Calculated properties

Within r²SCAN, TiN (titanium(III) nitride) (Fm-3m, cubic) (stretched equally in all directions within (111), thickness unconstrained) (remark: past the first instability in r2SCAN) is found to have a strain energy at 20% biaxial strain of 942.7 meV per atom.
Within LDA on r²SCAN geometries, slip by 1/2[1-10] on (111) in SiC (F-43m) (in the shuffle set, under 3% compressive strain along the plane's normal, counting the work against that constant stress) (remark: not checked against measurements) is found to have an unstable stacking fault energy γ_usf with in-plane relaxation also allowed of 3444 mJ/m².
Within r²SCAN ΔSCF on r²SCAN+rVV10 geometries, a Xe atom (no bond to the surface) of reacted XeF2 (split into Xe (with no bond to the surface), F (on Ru) and HF (with H from the slab, with no bond to the surface)) on Ru(0001), with a full layer of H in fcc hollows (coverage 0.99 per nm²) (remark: its lab check passed, but had no case like this; other products may be lower) is found to have a Xe 3d5/2 core-electron binding energy (CEBE) from EF on a scale anchored to one measured line of 669.71 eV.
Within r²SCAN, beryllium on a lattice site (Be_{Ge}) in diamond-cubic germanium (net charge -2 e) is found to have a distance between Be and its 4 nearest Ge neighbours of 2.25 Å and a radial force constant kr between Be and each of its 4 nearest Ge neighbours of 5.3 eV/Å².